[HSEsol] Ba2Au3AgGa4 in P-4m2, neutral missing Ba atom (V_Ba), 30-atom cell: DOS within ~0.4 eV of E_F = 0.447 states/eV per atom